Computed values

* Nb5Ni2 in I4/mmm, at 4 GPa: HSE06 hybrid DFT computed band gap 0.00 eV
* Pb2Zn2S3Se in R3m: r2SCAN meta-GGA computed smallest direct gap 1.216 eV
* Si3P4 in P-43m, at the lattice parameters of Si3As4: r2SCAN meta-GGA mean distance to the nearest neighbour 2.353 Å, mean distance from the P site to its 3 nearest neighbours 2.353 Å
* Co3Pd2 in R-3m, spins ferromagnetic: SOGGA11 magnetic moment 1.17 μB/atom
* MoAu5 in P2/m, +1.6% biaxial strain in the (001) plane, other dimensions held: DFT (PBEsol) density of states within about 0.4 eV of the Fermi level 0.753 states/eV per atom, largest spin moment on one atom 1.535 μB, energy relative to the unstrained cell 8.636 meV/atom, mean in-plane stress, positive in tension 5.100 GPa
* Bi3S4 in R-3m: DFT-LDA formation energy -0.32 eV/atom
* Ag4Ge2S4TeSe in Cm, (001)-plane biaxial strain: -1%: AM05 electron effective mass 0.11 m_e
* InCrO2 in C2/m, (010)-plane biaxial strain: +0.75%: r2SCAN meta-GGA volume 12.8 Å³/atom
* Ru6Al4SiGe in C2/m, ε_[100] = +1%, uniaxial: r2SCAN meta-GGA longest distance from Si to its first shell of neighbours 2.589 Å, mean transverse strain -0.258 %
* ZrTaRu2 in P4/mmm, ε_[100] = +2.4%, uniaxial: r2SCAN meta-GGA density of states within about 0.2 eV of the Fermi level 0.869 states/eV per atom, mean Fermi velocity 3.142 10⁵ m/s, uniaxial stress, positive in tension 2.673 GPa
* ScPt5In2 in I4/mmm, (001)-plane biaxial strain: +1.5%: DFT-LDA density of states within about 0.2 eV of the Fermi level 0.276 states/eV per atom
* SrTaO3 in I4/mcm, ε_[110] = +1%, uniaxial: r2SCAN meta-GGA volume 13.2 Å³/atom
* SnGeSTe in Pm, ε_[010] = +3%, uniaxial: TM electron effective mass 0.24 m_e
* Mn2AuSnS4 in I-42m: PBEsol+DMFT computed band gap 0.00 eV
* La2SnBr2 in R-3m, +2% biaxial (0001) strain at constant perpendicular cell length: HSE06+D3 computed band gap 0.71 eV
* MnCo4Al5 in P4/mmm, on the lattice of MnCo4Ga5: DFT (PBEsol) magnetic moment 0.24 μB/atom
* Rh5Co in P4/mmm, -1% uniaxial strain along [001]: DFT (PBEsol) density of states within about 0.4 eV of the Fermi level 1.385 states/eV per atom, largest spin moment on one atom 1.583 μB, energy relative to the unstrained cell 1.208 meV/atom, uniaxial stress, positive in tension -2.826 GPa
* In7AlSb8 in Pmm2, -4.5% uniaxial strain along [001]: r2SCAN meta-GGA (remark: doubtful: the cells may differ in a second way, such as a distortion that only some of them made, so their differences needn't come from the stated change) volume 27.2 Å³/atom
* Pt2Se3 in R-3m: vdW-DF-cx volume 19.5 Å³/atom
* tetragonal perovskite barium titanium oxide: r2SCAN meta-GGA (remark: doubtful: two programs disagree under PBEsol) median energy of the optical transitions 6.931 eV
* Ti2Cr2FeBi2 in I4/m: DFT (PBE) magnetic moment 0.59 μB/atom
* Ag4CuAuNb2Te8 in I-4m2: PET-OMat-S (machine-learned potential) (remark: without LO-TO splitting) highest zone-center phonon 240 cm-1
* MgHg4SeTe4 in Imm2: PET-OMat-S (machine-learned potential) volume 34.9 Å³/atom
* CrTa2NbN4 in R3m: r2SCAN meta-GGA magnetic moment 0.34 μB/atom